Formula & Space group & System & Method & Result \\
\hline
PbBPO5 & P3121 & - & LAK & median energy of the optical transitions 10.69 eV \\
SrAg2GeO4 & I222 & - & r2SCAN & median energy of the optical transitions 7.225 eV \\
CuScS2 & P-4m2 & - & r2SCAN & median energy of the optical transitions 4.239 eV \\
SbOI & P4/nmm & - & HSE06+BSE & median energy of the optical transitions 4.354 eV \\
HfZrMo4O16 & C2 & +1% biaxial strain in the (001) plane & PBEsol & median energy of the optical transitions 6.368 eV; energy relative to the unstrained cell 1.279 meV/atom; mean in-plane stress, positive in tension 1.886 GPa \\
HP-clinoenstatite MgSiO3 & - & -1% biaxial strain in the (100) plane & r2SCAN & median energy of the optical transitions 13.81 eV; energy relative to the unstrained cell 2.004 meV/atom; mean in-plane stress, positive in tension -2.836 GPa \\
α-PbO2-type SnO2 & - & +1.2% uniaxial strain along [001] & PBEsol & median energy of the optical transitions 8.065 eV; energy relative to the unstrained cell 1.067 meV/atom; uniaxial stress, positive in tension 2.574 GPa \\
K4Te3Se & Pm & - & Hartree-Fock & median energy of the optical transitions 11.73 eV \\
Sr2Sc2O5 & P4/mmm & - & PBEsol & median energy of the optical transitions 7.539 eV \\
RbNiO6I & P312 & - & TASK & median energy of the optical transitions 4.154 eV \\
CsAgCdSe2 & I-4m2 & - & rev-vdW-DF2 & median energy of the optical transitions 4.538 eV \\
CO2 & P4_2/mnm & at 2 GPa & rev-vdW-DF2 & median energy of the optical transitions 9.016 eV \\